DFT results

HSE06 ΔSCF on r2SCAN geometries gives the (V(P)–N(P)) defect complex in zinc-blende indium monophosphide (charge -1, atom: N with 4 In at 2.22 to 2.28 Å, part of the defect) (remark: such values missed their lab check; one k-point can split like atoms by about 0.3 eV) a N 1s core-level shift with respect to N_P in the 0 charge state of -0.51 eV.
HSE06 ΔSCF on r2SCAN+rVV10 geometries gives an N atom (in C6H17HfN3; bonded to 2 C and Hf, and to Hf of the surface; N-C 1.48 Å, N-Hf 2.18 Å, N-surface Hf 2.39 Å) of the adsorbed product of the step O-Hf(NMe2)3* + O → O-Hf(NMe2)2(NMeCH2)* + OH (earlier: Hf(NMe2)4 binds at O-H and loses NMe2 as HNMe2) on hydroxylated m-HfO₂(-111) slab with 2.3 singly coordinated and 2.3 bridge-bonded OH groups per nm² of surface (coverage 0.76 per nm²) (remark: not checked against measurements; the product may have lower forms) a core-level shift (CLS) of N 1s referenced to the N atom with 2 C and one Hf as nearest neighbors in an isolated Hf(NMe2)4 molecule of 0.32 eV.
PBEsol ΔSCF on r2SCAN+rVV10 geometries gives an N atom (bonded to 2 C and Si, and to Cu of the surface) of intact adsorbed SiH3(NEt2) on bare Cu(111) (coverage 1.14 per nm²) (remark: not checked against measurements) a core-level N 1s binding-energy shift (relative to N bonded to 2 C and Si in gaseous SiH3(NEt2), after adding the adsorbate-free surface's work function) of -0.35 eV.
RPBE ΔSCF on r2SCAN+rVV10 geometries predicts that an N atom (bonded to 2 C and Zr, and to Ta of the surface; N-C 1.47 Å, N-Zr 2.19 Å, N-surface Ta 2.31 Å) of intact adsorbed ZrCp(NMe2)3 on distorted, bare (100) slab of cubic TaN (coverage 0.65 per nm²) (remark: not checked against measurements; the thin slab distorts; the surface is metastable, as it has a lower form; the slab is probably too thin, so it may be 0.4 eV off) has a core-level N 1s binding-energy shift (relative to N bonded to 2 C and Zr in gaseous ZrCp(NMe2)3, a mean over 3 such atoms, after adding the adsorbate-free surface's work function) of 0.03 eV.
r2SCAN ΔSCF on r2SCAN+rVV10 geometries gives an N atom (bonded to 2 C and Si, and to Si of the surface) of intact adsorbed SiMe2(NMe2)2 on SiO₂(101) (α-cristobalite, 4.9 F nm⁻²) (coverage 0.61 per nm²) (remark: not checked against measurements) a N 1s binding energy shift relative to N bonded to 2 C and one Si in gas-phase SiMe2(NMe2)2 of 2.01 eV, an initial-state component of the N 1s chemical shift with respect to N with one Si and 2 C neighbours in bis(dimethylamino)dimethylsilane vapour of 2.98 eV and a core-hole screening component of the N 1s XPS chemical shift (relative to N with 2 C and one Si as bonded neighbors in SiMe2(NMe2)2 vapor) of -0.97 eV.
HSE06 ΔSCF on r2SCAN+rVV10 geometries gives an N atom (in a molecule with no bond to the surface; bonded to 2 C and Hf; one of 4 alike) of intact adsorbed Hf(NEt2)4 on β-Si3N4(0001) with 6.0 NH2 and 6.0 NH per nm² (coverage 0.67 per nm²) (remark: not checked against measurements) a N 1s CLS referenced to N bonded to 2 C and Hf in free Hf(NEt2)4 molecule of -0.71 eV.
PBEsol ΔSCF on r2SCAN geometries predicts that Mg on Ga's site next to Si on Ga's site in wurtzite GaN in P63mc (charge 0, atom: N with 1 Si at 1.74 Å, 2 Ga at 1.97 to 1.98 Å and 1 Mg at 2.09 Å, 1.7 Å from the defect) (remark: such values missed their lab check) has an EB(N 1s) − EB(N 1s, perfect crystal) of -0.07 eV.
PBEsol ΔSCF on r2SCAN+rVV10 geometries predicts that an N atom (in C8H26HfN4; bonded to H, 2 C and Hf; donating an H bond to O) of reacted Hf(NMe2)4 (turned into C8H26HfN4 (with H2 from the slab, on O)) on hydroxylated monoclinic ZrO₂(001) surface (7.5 bridging OH/nm²) (coverage 0.93 per nm²) (remark: not checked against measurements; other products may be lower) has a core-level shift (CLS) of N 1s referenced to the N atom with 2 C and one Hf as nearest neighbors in an isolated Hf(NMe2)4 molecule of 1.43 eV.
r2SCAN ΔSCF predicts that the (V(N)–Be(Al)) defect complex in wurtzite aluminium nitride (charge 0, atom: N with 1 Be at 1.71 Å and 3 Al at 1.88 Å, 1.7 Å from the defect) (remark: such values missed their lab check) has an EB(N 1s) − EB(N 1s, perfect crystal) of -0.23 eV, an initial-state term of ΔEB(N 1s) (defective minus perfect crystal) of -0.17 eV and a core-hole screening component of the nitrogen 1s XPS chemical shift vs. the defect-free crystal of -0.06 eV.
r2SCAN ΔSCF on r2SCAN+rVV10 geometries predicts that an N atom (bonded to 2 H and C, and to Ir of the surface) of intact adsorbed tBuNH2 on pristine Ir(111) (coverage 0.98 per nm²) (remark: not checked against measurements) has a core-level N 1s binding-energy shift (relative to N bonded to 2 H and C in gaseous tBuNH2, after adding the adsorbate-free surface's work function) of 0.55 eV, an initial-state part of the N 1s shift (relative to N bonded to 2 H and C in gaseous tBuNH2, after adding the adsorbate-free surface's work function) of 3.68 eV and a final-state (screening) part of the N 1s shift (relative to N bonded to 2 H and C in gaseous tBuNH2, after adding the adsorbate-free surface's work function) of -3.13 eV.
PBEsol ΔSCF on HSE06 geometries predicts that an N atom (bonded to 3 Si at 1.68 to 1.75 Å; 2.7 Å from the defect's centre; 1.4 Å into the amorphous Si3N4 from the interface) at an N dangling bond (backed by two Si) with Se in place of the N (charge -2; 3.7 Å into the amorphous Si3N4 from the interface) in a stack of SiO2 on Si3N4 (remark: atoms' shifts narrowly missed their lab check; one small model of the interface; atoms move off their sites) has a N 1s core-level shift relative to the same atom in the defect-free structure of -2.66 eV, an initial-state component of the N 1s CLS vs. the same atom in the defect-free cell of -2.56 eV and a final-state contribution to the N 1s core-level shift relative to the same atom without the defect of -0.10 eV.
r2SCAN ΔSCF on HSE06 geometries gives an N atom (bonded to 2 Al at 1.88 to 1.97 Å, 1 Si at 1.93 Å and 1 Ga at 2.12 Å; 3.3 Å from the defect's centre; 0.4 Å into the Al0.25Ga0.75N from the interface at the N face (000-1) of Al0.25Ga0.75N) at an N vacancy (charge +1; 3.3 Å into the Al0.25Ga0.75N from the interface at the N face (000-1) of Al0.25Ga0.75N) in a stack of Si₃N₄/Al₀.₂₅Ga₀.₇₅N stack with interfaces on the polar Al₀.₂₅Ga₀.₇₅N faces (remark: atoms' shifts narrowly missed their lab check; one small model of the interface) a N 1s core-level shift relative to the same atom in the defect-free structure of 0.49 eV.